Computed values

formula	space group	theory	result	expt.
GaIn3O6	Cm, monoclinic	DFT (PBE)	atomic volume 13.3 Å³ per atom	-
La2NiZrO6	P4/mmm, tetragonal	SevenNet-l3i5 (machine-learned potential)	softest optical mode frequency at q = 0 (negative if unstable) -163.7 1/cm	-
cuprite-type silver oxide	-	PET-OMAD-S (machine-learned potential)	elastic modulus C11 79.58 GPa; elastic modulus C12 86.67 GPa; elastic modulus C44 -2.71 GPa	-
titanium monosilicide	Fm-3m, cubic	PET-OMat-S (machine-learned potential)	formation enthalpy -0.44 eV/atom	TiSi (orthorhombic, Pnma): formation enthalpy -39.2 kcal/mol